crystal  system  functional  remark  result
SiO₂ (amorphous, OH surface density 4.1/nm²)  etch step (*O)2Si(OH)2 + H2O(g) → (*O)Si(OH)3 + *OH (H2O breaking the Si-O back bond; once the site has reacted with 1 H2O), at the Si atom initially coordinated to four O atoms at 1.62, 1.63, 1.63 and 1.64 Å, breaking the 1.63 Å bond, 1.45 nm² supercell  RPBE//r2SCAN+rVV10  not checked against measurements; one patch of a glass that a learned potential made; one site of one small amorphous model; the surface is metastable, as it has a lower form  E_ads of the reactant (negative if bound) -0.36 eV; reaction energy from separated reactants to product -0.28 eV; reaction energy ΔE at the best site identified (product minus isolated reactants) -0.51 eV
low-density amorphous InGaZnO₄ (5.24 g/cm³)  Zn atom (bonded to 4 O; 2.40 Å from the defect) at interstitial H (charge +1; as a hydroxyl; nearest metals Zn at 2.4 Å, In at 2.6 Å, Zn at 2.6 Å, Zn at 2.8 Å and In at 2.9 Å)  LAK on r2SCAN geometries  such values missed their lab check; a learned potential made the glass  C_Q (e²qQ/h) of ⁶⁷Zn -28.1 MHz